Computed values

crystal  case  functional  remark  result
the (101) surface of tetragonal (P42/nmc) ZrO2  indexed on the primitive cell, with water at a chemical potential of -1.5 eV from a free molecule's energy at 0 K, lowest termination found  r²SCAN+rVV10  this method missed its lab check  surface energy 1.38 J/m²
(011) surface of non-polar orthorhombic (Pbcn) HfO2  with water at a chemical potential of -1.0 eV from a free molecule's energy at 0 K, lowest termination found  r²SCAN+rVV10  not checked against measurements  surface energy 2.07 J/m²; water coverage 0 H2O per nm²
the (101) surface of monoclinic (P21/c) Hf0.5Zr0.5O2  bare, lowest termination found  r²SCAN+rVV10  not checked against measurements  surface energy 2.01 J/m²